Within r²SCAN, Li2LaNpO6 [R-3, #148] is found to have an energy of the next conduction band above the lowest one of 0.83 eV, a hole mass of 3.7 mₑ, a hole DOS effective mass of 16 mₑ, a VB effective density of states at 300 K of 1.6e+21 cm^-3 and a ΔE(VB1–VB2) of 0.00 eV. Within r²SCAN, CeHfGe2O8 [I-4m2, #119] is found to have an energy of the next conduction band above the lowest one of 0.00 eV, a hole mass of 1.7 mₑ, a hole DOS effective mass of 9.6 mₑ, a VB effective density of states at 300 K of 7.5e+20 cm^-3 and a ΔE(VB1–VB2) of 0.00 eV. cesium lanthanum sulfate [P2_1/c, #14] was studied in r²SCAN, where its energy of the next conduction band above the lowest one equals 0.00 eV, its hole mass equals 5.7 mₑ, its hole DOS effective mass equals 6.4 mₑ, its VB effective density of states at 300 K equals 4e+20 cm^-3 and its ΔE(VB1–VB2) equals 0.00 eV. Within r²SCAN, SrCeSiO5 [C2/c, #15] is found to have an energy of the next conduction band above the lowest one of 0.00 eV, a hole mass of 2.8 mₑ, a hole DOS effective mass of 4.7 mₑ, a VB effective density of states at 300 K of 2.6e+20 cm^-3 and a ΔE(VB1–VB2) of 0.11 eV. Within r²SCAN, Na2AcNpO6 [P2_1/c, #14] is found to have an energy of the next conduction band above the lowest one of 0.00 eV, a hole mass of 4.0 mₑ, a hole DOS effective mass of 7.2 mₑ, a VB effective density of states at 300 K of 4.9e+20 cm^-3 and a ΔE(VB1–VB2) of 0.00 eV. double perovskite Ba2MgUO6 was studied in r²SCAN, where its energy of the next conduction band above the lowest one equals 0.83 eV, its hole mass equals 4.8 mₑ, its hole DOS effective mass equals 20 mₑ, its VB effective density of states at 300 K equals 2.2e+21 cm^-3 and its ΔE(VB1–VB2) equals 0.00 eV. Within r²SCAN, Fr3PaF8 [I4/mmm] is found to have an energy of the next conduction band above the lowest one of 0.00 eV, a hole mass of 25 mₑ, a hole DOS effective mass of 23 mₑ, a VB effective density of states at 300 K of 2.8e+21 cm^-3 and a ΔE(VB1–VB2) of 0.00 eV. Within r²SCAN, KCeF5 [Immm, #71] is found to have an energy of the next conduction band above the lowest one of 0.16 eV, a hole mass of 4.3 mₑ, a hole DOS effective mass of 15 mₑ, a VB effective density of states at 300 K of 1.4e+21 cm^-3 and a ΔE(VB1–VB2) of 0.00 eV. Li2YNpO6 [R-3, #148] was studied in r²SCAN, where its energy of the next conduction band above the lowest one equals 0.81 eV, its hole mass equals 3.7 mₑ, its hole DOS effective mass equals 19 mₑ, its VB effective density of states at 300 K equals 2e+21 cm^-3 and its ΔE(VB1–VB2) equals 0.01 eV. LiLaF4 [I4_1/a, #88] was studied in r²SCAN, where its energy of the next conduction band above the lowest one equals 0.00 eV, its hole mass equals 9.5 mₑ, its hole DOS effective mass equals 23 mₑ, its VB effective density of states at 300 K equals 2.8e+21 cm^-3 and its ΔE(VB1–VB2) equals 0.00 eV. Within r²SCAN, K2Ce(NO3)6 [P2_1/c, #14] is found to have an energy of the next conduction band above the lowest one of 0.00 eV, a hole DOS effective mass of 24 mₑ, a VB effective density of states at 300 K of 2.9e+21 cm^-3 and a ΔE(VB1–VB2) of 0.00 eV. Within r²SCAN+rVV10, NaLi2LaBr6 [R3] is found to have an energy of the next conduction band above the lowest one of 0.04 eV, a hole mass of 4.4 mₑ, a hole DOS effective mass of 5.1 mₑ, a VB effective density of states at 300 K of 2.9e+20 cm^-3 and a ΔE(VB1–VB2) of 0.01 eV.